Rb4TeSe (P21/m) by r2SCAN+rVV10 → volumetric mass density 3.68 g/cm^3, E<sub>compound</sub> − E<sub>competing</sub> phases 5 meV per atom, E<sub>coh</sub> 2.65 eV/atom